| Compound | Space group | Case | Functional | Remark | Result |
|---|---|---|---|---|---|
| Ta3Rh | Pm-3n | (310) surface | PBEsol | - | E_vac − EF 4.28 eV |
| (311)-oriented cubic UB12 surface | No. 225 | - | r2SCAN+rVV10 | - | γ_surf 3.43 J m⁻² |
| tetragonal SnS2 | No. 137 | - | HSE06+D3 | - | volume 24.8 Å³/atom |
| Fe3Ni6Ga | P21/m | - | r2SCAN | - | E_surf for the lowest-energy termination of the most easily formed face 1.76 J m⁻²; work function of the most stable termination of the lowest-energy surface 4.30 eV |
| (100)-oriented monoclinic Pd5B2 surface | No. 15 | - | the study of adsorption in the RPA (on RPBE's orbitals and structures) | - | energy of on-top CO relative to the most favourable alternative site in the random-phase approximation -0.07 eV |
| monoclinic RuMnBa2O6 | No. 12 | - | HSE06 | - | total magnetic moment per atom 0.00 μB per atom |
| monoclinic Ta5HfC6 | No. 12 | dilute Ho solute | r2SCAN | - | solution energy of Ho on the Hf site -1.25 eV; heat of solution of holmium on the hafnium sublattice at the solubility limit 0.19 eV; ΔV per Ho-for-Hf substitution 4.1 Å³ |
| tetragonal NiBi2O6 | No. 136 | - | r2SCAN+U, without spin-orbit coupling, at 300 K | - | electron effective mass for density of states calculations 0.58 m₀; valence-band DOS effective mass 13.94 m₀ |
| CsSmSiS4 | P212121 | - | the study of doping limits (r2SCAN, against HSE06's band edges) | - | n-type doping limit below the conduction band minimum 0.48 eV |
| cubic WNiBa2O6 | No. 225 | - | r2SCAN | - | modulus of rigidity 76 GPa; Young modulus 195 GPa |
| LiB6C | Amm2 | (120) surface | r2SCAN+rVV10 | - | γ_surf 3.38 J m⁻² |
| cubic Be7Cd24BiSe32 | No. 215 | - | r2SCAN+rVV10 | the magnetic order is undecided | total magnetic moment per atom 0.01 μB per atom |
| orthorhombic Tb2TeSe2 | No. 71 | - | HSE06 | 4f levels left out | calculated band-gap energy 2.05 eV |
| (110)-oriented orthorhombic Ag4Ba4Si2Te9 surface | No. 55 | - | r2SCAN | - | γ_surf 0.39 J m⁻² |
| monoclinic GaInO3 | - | - | r2SCAN+rVV10 | - | mass per unit volume 6.32 g/cc; energy relative to competing phases 10 meV/atom; E_coh 4.87 eV/atom |
| (110)-oriented cubic AlMoFe2 surface | No. 225 | - | RPBE | on (110), next to Fe and Mo | Ea(N2(g) dissociative adsorption, RPBE) 0.53 eV; dissociation barrier of adsorbed N2 (RPBE) 0.91 eV; transition-state energy ETS for dissociative adsorption of N2 with the RPBE functional 0.53 eV; DFT-RPBE energy of side-by-side N2 dissociation products 0.04 eV |
| rhombohedral PtPdTe3 | No. 166 | - | r2SCAN+rVV10 | - | formation energy -0.36 eV/atom |
| (010)-oriented orthorhombic Pt2PdMg8 surface | No. 71 | - | r2SCAN | - | E_vac − EF 3.61 eV |
| rhombohedral K2SrSe2O8 | No. 166 | - | r2SCAN+rVV10 | - | total magnetic moment per atom 0.00 μB per atom |
| (10-14)-oriented rhombohedral Cd4KAs3 surface | No. 166 | - | the study of adsorption in HSE06 (starting from r2SCAN's structures) | at this coverage | energy of hydrogen adsorption with the Heyd–Scuseria–Ernzerhof (HSE06) functional 0.59 eV; HSE06 adsorption energy difference E_ads(H) − E_ads(CO) 0.65 eV |
| SrBeSbH | P3m1 | - | HSE06 | - | calculated smallest direct band-gap energy Eg,dir 2.76 eV; calculated electronic band gap Eg with SOC included 1.76 eV |
| rhombohedral Tl2HgO | No. 160 | - | r2SCAN | - | electron effective mass for density of states calculations 0.56 m₀; valence-band DOS effective mass 4.92 m₀; average hole effective mass (r2SCAN) 0.38 m₀; closest approach in energy of the next band to the lowest conduction band in the vicinity of the CBM 0.74 eV; effective electron mass mn* in the direction of lowest mass 0.14 m₀; largest principal value of the conduction-band effective mass tensor 0.40 m₀ |
| monoclinic ReSbO6 | No. 11 | - | r2SCAN | - | volume 12.3 Å³/atom |
| (010)-oriented monoclinic Nb7LiO12 surface | No. 14 | - | r2SCAN | - | H2O adsorption energy at a metal or metalloid cation site -1.16 eV; NH3 adsorption energy at a metal or metalloid cation site -1.36 eV; adsorption energy difference (H2O minus NH3) at a metal or metalloid cation site 0.20 eV |